Q: What does HSE03 give for the (010) surface of Cr1 Hf1 N3 Ti1 (Imm2, no. 44) (4.3 Å film) (remark: doubtful: this k-mesh is coarse for a metal)?
A: The work function Φ is 2.79 eV.

Task: estimate the PBEsol result for Br1 Cl5 K2 W1 (I4mm, no. 107) (remark: doubtful: it includes the strain energy of another functional's geometry).
Answer: formation energy per atom -1.33 eV atom⁻¹